B2 TlCl was studied in r2SCAN0, where its NAC-corrected ω$_{max}$ at Γ equals 165 1/cm and its zone-centre longitudinal optic mode frequency equals 165 1/cm. In the lab, it shows a zone-centre LO phonon of 158 cm⁻¹ (infrared reflectivity oscillator fit).
Within r2SCANh, SnZrS$_{3}$ (#62) is found to have a NAC-corrected ω$_{max}$ at Γ of 341 1/cm.
CuBa$_{2}$TeO$_{6}$ (#12) was studied in PBEsol, harmonic, on the crystal relaxed again in that, where its NAC-corrected ω$_{max}$ at Γ equals 654 1/cm.
zircon-type ScPO$_{4}$ (#141) was studied in HSE06, where its NAC-corrected ω$_{max}$ at Γ equals 1223 1/cm.
Within PBE0, alpha-MoO$_{3}$ (#62) (remark: it relaxed far from the starting structure) is found to have a NAC-corrected ω$_{max}$ at Γ of 1105 1/cm.
SbSeI (#62) was studied in r2SCAN, where its NAC-corrected ω$_{max}$ at Γ equals 225 1/cm.
Within PBEsol+U, on the crystal relaxed again in that, with a U of 3.9 eV on Mn, β-MnS (#216) is found to have a NAC-corrected ω$_{max}$ at Γ of 343 1/cm and a zone-centre longitudinal optic mode frequency of 343 1/cm.
Within r2SCAN+D3, rock-salt YbS (remark: the same as without the splitting, since it is a metal in r²SCAN+D3) is found to have a NAC-corrected ω$_{max}$ at Γ of 237 1/cm. As measured, it has a zone-centre LO phonon of 272 cm⁻¹ (IR).
Within vdW-DF3-opt2, rock-salt EuSe (Fm-3m) (remark: the same as without the splitting, since it is a metal in vdW-DF3-opt2) is found to have a NAC-corrected ω$_{max}$ at Γ of 147 1/cm. Measurements on it find a zone-centre LO phonon of 189 cm⁻¹ (cubic, 2 K, IR measurement).
Within r2SCAN+D3, rhombohedral CrBr$_{3}$ (remark: D3 may have made this false; with HSE06's ε∞) is found to have a NAC-corrected ω$_{max}$ at Γ of 314 1/cm.
Within RPBE, magnetoplumbite-type Fe$_{12}$SrO$_{19}$ is found to have a NAC-corrected ω$_{max}$ at Γ of 599 1/cm.
cubic SrF2 (Fm-3m) was studied in r2SCAN, where its NAC-corrected ω$_{max}$ at Γ equals 388 1/cm and its zone-centre longitudinal optic mode frequency equals 388 1/cm. Experiment gives it a zone-centre LO phonon of 381 cm⁻¹ (fluorite, 298 K).
NaI (Fm-3m) was studied in HSE06+D3, where its NAC-corrected ω$_{max}$ at Γ equals 189 1/cm and its zone-centre longitudinal optic mode frequency equals 189 1/cm. In the lab, it shows a zone-centre LO phonon of 181 cm⁻¹ (infrared reflectivity oscillator fit).
Within LDA, rock-salt MnO is found to have a NAC-corrected ω$_{max}$ at Γ of 412 1/cm and a zone-centre longitudinal optic mode frequency of 412 1/cm. When MnO (Fm-3m) is measured, the zone-centre LO phonon is 570 cm⁻¹ (reflectance).
CdCl2 (R-3m) was studied in LDA, where its NAC-corrected ω$_{max}$ at Γ equals 237 1/cm.
Within HSEsol, MnTbO$_{3}$ (#62) is found to have a NAC-corrected ω$_{max}$ at Γ of 755 1/cm.
bunsenite (NiO) was studied in PBEsol+U, on the crystal relaxed again in that, where its NAC-corrected ω$_{max}$ at Γ equals 573 1/cm and its zone-centre longitudinal optic mode frequency equals 573 1/cm. Experiment gives it a zone-centre LO phonon of 580 cm⁻¹.
double perovskite Ba2MgWO6 (Fm-3m) was studied in HSEsol, where its NAC-corrected ω$_{max}$ at Γ equals 850 1/cm.
Within LAK, Nb$_{2}$CAs MAX phase (#194) (remark: the same as without the splitting, since it is a metal in LAK) is found to have a NAC-corrected ω$_{max}$ at Γ of 582 1/cm.
Within AM05, spinel Cr$_{2}$HgS$_{4}$ (remark: the same as without the splitting, since it is a metal in AM05) is found to have a NAC-corrected ω$_{max}$ at Γ of 370 1/cm.
Within PBE+U, BiMnO3 (C2/c) is found to have a NAC-corrected ω$_{max}$ at Γ of 581 1/cm.
KCl was studied in r2SCAN+D4, where its NAC-corrected ω$_{max}$ at Γ equals 213 1/cm and its zone-centre longitudinal optic mode frequency equals 213 1/cm. When it is measured, the zone-centre LO phonon is 212 cm⁻¹ (derived from TO frequency and measured dielectric constants, Lyddane-Sachs-Teller relation).
rock-salt BaO was studied in r2SCANh, where its NAC-corrected ω$_{max}$ at Γ equals 412 1/cm and its zone-centre longitudinal optic mode frequency equals 412 1/cm. In the lab, it shows a zone-centre LO phonon of 425 cm⁻¹ (cubic).
Within r2SCAN+rVV10, scheelite-type MoSrO$_{4}$ is found to have a NAC-corrected ω$_{max}$ at Γ of 920 1/cm.